Simulation summary

Within PBEsol ΔSCF on r2SCAN+rVV10 geometries, a surface Si atom (bonded to 3 Ge, and to Zr of the adsorbate; level with the adsorbate-free surface's top heavy atom) beside the adsorbed product of the step Si-H* + ZrCl4 → Si-ZrCl3* + HCl on Si0.5Ge0.5(100)(2×1) surface with one hydrogen atom bonded to each end of every dimer (coverage 0.82 per nm²) (remark: its lab check passed, but had no case like this; one random arrangement of the alloy; the product may have lower forms) is found to have a Si 2p3/2 binding energy (referenced to the vacuum level of the adsorbate-free surface, calibrated to one measured line) of 103.81 eV and a binding energy offset of the silicon 2p3/2 photoemission peak from the substrate's own peak of -0.28 eV.
A Si atom (in C4H13N2Si; bonded to H and 2 N, and to N of the surface) of the adsorbed product of the step N-H* + SiH(NMe2)3 → N-SiH(NMe2)2* + HNMe2 on NH2/H-terminated AlN(10-10) (one NH2 on each top-layer Al, one H on each top-layer N) (coverage 1.08 per nm²) was studied in r2SCAN ΔSCF on r2SCAN+rVV10 geometries (remark: its lab check passed, but had no case like this; the product may have lower forms), where its Si 2p3/2 binding energy (referenced to the vacuum level of the adsorbate-free surface, calibrated to one measured line) equals 105.05 eV.
A surface Si atom (bonded to O and 2 N, and to O of the adsorbate; 1.5 Å below the adsorbate-free surface's top heavy atom) beside reacted O2 (split into O (on N) and O (on Si)) on amorphous Si2N2O terminated with 1.7 NH2, 3.4 OH and 3.4 NH per nm² (coverage 0.85 per nm²) was studied in r2SCAN ΔSCF on r2SCAN+rVV10 geometries (remark: its lab check passed, but had no case like this; one small patch, and a learned potential made the glass; the surface is metastable, as it has a lower form; other products may be lower), where its Si 2p3/2 binding energy (referenced to the vacuum level of the adsorbate-free surface, calibrated to one measured line) equals 106.38 eV, its binding energy offset of the silicon 2p3/2 photoemission peak from the substrate's own peak equals -0.28 eV, its initial-state contribution to the Si 2p3/2 core-level shift relative to the substrate peak equals -0.46 eV and its core-hole screening contribution to the Si 2p3/2 BE shift relative to the substrate signal equals 0.18 eV.
Within HSE06 ΔSCF on r2SCAN+rVV10 geometries, a Si atom (in ClH2Si; bonded to 2 H and Cl, and to O of the surface) of reacted SiH2Cl2 (split into ClH2Si (on O) and Cl (on Zn)) on hydroxylated wurtzite ZnO(0001), with 5.6 bridging OH per nm² (coverage 0.92 per nm²) (remark: its lab check passed, but had no case like this; the slab has an unscreened polarization field; the slab's own field lowers the top's lines by roughly 0.2 eV against the substrate's; other products may be lower) is found to have a Si 2p3/2 binding energy (referenced to the vacuum level of the adsorbate-free surface, calibrated to one measured line) of 105.04 eV.
A surface Si atom (bonded to 3 N, and to I of the adsorbate; 0.3 Å below the adsorbate-free surface's top heavy atom) beside reacted SiH2I2 (split into H2ISi (on N and Si) and I (on Si)) on bare (0001)-oriented β-Si3N4 surface (coverage 0.67 per nm²) was studied in PBEsol ΔSCF on r2SCAN+rVV10 geometries (remark: its lab check passed, but had no case like this; the surface is metastable, as it has a lower form; other products may be lower), where its Si 2p3/2 binding energy (referenced to the vacuum level of the adsorbate-free surface, calibrated to one measured line) equals 106.96 eV and its binding energy offset of the silicon 2p3/2 photoemission peak from the substrate's own peak equals 0.24 eV.
Within PBEsol ΔSCF on r2SCAN+rVV10 geometries, a surface Si atom (bonded to 3 Si, and to C of the adsorbate; 1.7 Å below the adsorbate-free surface's top heavy atom; one of 2 alike) beside reacted hexafluorobutadiene (turned into C4H4F6N2 (with H4N2 from the slab, on Si)) on Si(100)-(2×1) with one NH2 and one H coadsorbed on each dimer in a non-alternating arrangement along the row (coverage 0.85 per nm²) (remark: its lab check passed, but had no case like this; other products may be lower) is found to have a Si 2p3/2 binding energy (referenced to the vacuum level of the adsorbate-free surface, calibrated to one measured line) of 103.80 eV and a binding energy offset of the silicon 2p3/2 photoemission peak from the substrate's own peak of 0.41 eV.
A surface Si atom (bonded to 3 C, and to O of the adsorbate; 0.1 Å above the adsorbate-free surface's top heavy atom) beside reacted H2O (split into OH (on Si) and H (on C)) on 4H-SiC slab with a bare (11-20) face (coverage 0.93 per nm²) was studied in r2SCAN ΔSCF on r2SCAN+rVV10 geometries (remark: other products may be lower), where its Si 2p3/2 binding energy (referenced to the vacuum level of the adsorbate-free surface, calibrated to one measured line) equals 105.34 eV, its binding energy offset of the silicon 2p3/2 photoemission peak from the substrate's own peak equals -0.19 eV, its initial-state contribution to the Si 2p3/2 core-level shift relative to the substrate peak equals -0.58 eV and its core-hole screening contribution to the Si 2p3/2 BE shift relative to the substrate signal equals 0.39 eV.
A Si atom (bonded to O and 3 C) of intact adsorbed SiMe3(OH) on clean Mo(110) (coverage 0.89 per nm²) was studied in PBEsol ΔSCF on r2SCAN+rVV10 geometries (remark: its lab check passed, but had no case like this; the hole is probably overscreened in this small cell), where its BE(Si 2p3/2) relative to the Fermi edge with single-line experimental calibration equals 101.49 eV.
A Si atom (in Cl2Si; bonded to 2 Cl, and to 3 Rh of the surface) of reacted SiHCl3 (split into Cl2Si (on Rh), H (on Rh) and Cl (on Rh)) on bare Rh(111) (coverage 1.01 per nm²) was studied in PBEsol ΔSCF on r2SCAN+rVV10 geometries (remark: its lab check passed, but had no case like this; other products may be lower), where its BE(Si 2p3/2) relative to the Fermi edge with single-line experimental calibration equals 100.42 eV.
Within r2SCAN ΔSCF on r2SCAN+rVV10 geometries, a Si atom (bonded to 4 Cl) of intact adsorbed SiCl4 on clean W(110) (coverage 0.88 per nm²) (remark: its lab check passed, but had no case like this; at best metastable, as a reacted form is lower) is found to have a BE(Si 2p3/2) relative to the Fermi edge with single-line experimental calibration of 103.29 eV.
Within RPBE ΔSCF on r2SCAN+rVV10 geometries, a surface Si atom (bonded to 3 Co and 2 Si, and to N of the adsorbate; 0.1 Å above the adsorbate-free surface's top heavy atom) beside intact adsorbed Al(NMe2)3 on bare CoSi2(111), ending in a Si-Co-Si trilayer (coverage 0.91 per nm²) (remark: its lab check passed, but had no case like this) is found to have a BE(Si 2p3/2) relative to the Fermi edge with single-line experimental calibration of 99.56 eV and a binding energy offset of the silicon 2p3/2 photoemission peak from the substrate's own peak of 0.06 eV.